Computed values

PBEsol gives rhombohedral BaCa<sub>2</sub>SeO<sub>6</sub> (R-3) a formation energy of -2.12 eV per atom.
LDA predicts that Pb4HgS5 (R-3m) has a hole mass (harmonic mean over directions) of 0.335 m_e.
GW (G0W0@HSE06) predicts that chalcopyrite magnesium silicon nitride (I-42d) (at 5 GPa) has a calculated band gap of 5.31 eV. Measurements on MgSiN2 (Pna21) at ambient pressure find a band gap of 5.6 eV (X-ray emission and absorption).
PBEsol gives RbK2InCl4 (P2/m) (+1.5% biaxial strain in the (001) plane) an energy relative to the unstrained cell of 0.959 meV/atom and a mean in-plane stress, positive in tension of 0.320 GPa.
r2SCAN gives trigonal RaSrPd<sub>2</sub>O<sub>6</sub> (P3m1) a density of 6.863 g/cm³, a mean distance to the nearest neighbour of 2.142 Å, a lattice constant a of 5.713 Å, a lattice constant c of 5.328 Å, a mean distance from Ra to its 9 nearest neighbours of 2.877 Å and a mean distance from Sr to its 9 nearest neighbours of 2.834 Å.
PBEsol predicts that orthorhombic TaPd<sub>2</sub> (Cmcm) (+0.8% biaxial strain parallel to (001)) has a lowest optical phonon at the zone centre (negative if imaginary) of 44.91 cm⁻¹.
HSE06 gives monoclinic CsRbThSrS<sub>4</sub> (P2/m) a formation energy of -1.97 eV per atom.
LDA predicts that orthorhombic MoRh<sub>2</sub>Cu (Pmmm) (remark: doubtful: it includes the strain energy of another functional's geometry) has a formation energy of -0.11 eV per atom.
PBEsol gives MgGa2GeN4 (I-42m) a formation energy of -0.61 eV per atom.
PBEsol predicts that triclinic ordered Ag<sub>2</sub>Sn<sub>0.25</sub>Ge<sub>0.75</sub> (P1) has a calculated band gap of 0.00 eV.
vdW-DF3-opt1 gives orthorhombic Ba<sub>2</sub>Cd<sub>3</sub>AgGe<sub>4</sub> (C222) a volume of 23.8 Å³ per atom.
r2SCAN predicts that In2B3P4As (R3m) has a density of 4.457 g/cm³, a mean distance to the nearest neighbour of 2.138 Å, a lattice constant a of 3.594 Å, a lattice constant c of 46.05 Å and a mean distance from the In site to its 4 nearest neighbours of 2.441 Å.
LDA predicts that monoclinic CdAu<sub>2</sub>Al (Cm) has a density of states within about 0.2 eV of the Fermi level of 0.258 states/eV per atom and a mean Fermi velocity of 10.33 10⁵ m/s.
PBEsol gives hexagonal SrTe (strontium monotelluride) (P6<sub>3</sub>/mmc) (under uniaxial strain of -1.2% in the [11-20] direction) an energy relative to the unstrained cell of 0.721 meV/atom and a uniaxial stress, positive in tension of -0.514 GPa.
HSE06 gives rhombohedral ordered AgSn<sub>0.5</sub>Ge<sub>0.5</sub>Br<sub>3</sub> (R3) (under uniaxial strain of -1.5% in the [0001] direction) a lattice constant a of 7.513 Å, a lattice constant c of 20.50 Å, a density of 4.407 g/cm³, a mean distance to the nearest neighbour of 2.672 Å, a shortest distance from Br to its first shell of neighbours of 2.549 Å and a longest distance from Br to its first shell of neighbours of 3.461 Å.
r2SCAN+D3(BJ)-ATM predicts that tetragonal RhPdZnAl (P4mm) has a density of states within about 0.2 eV of the Fermi level of 0.285 states/eV per atom, a mean Fermi velocity of 6.332 10⁵ m/s, a Drude plasma energy (mean over directions) of 5.525 eV, a Drude plasma energy (in the basal plane) of 5.897 eV, a resistivity times mean free path, ρλ (mean over directions) of 13.81 10⁻¹⁶ Ω m² and a resistivity times mean free path, ρλ (in the basal plane) of 11.85 10⁻¹⁶ Ω m².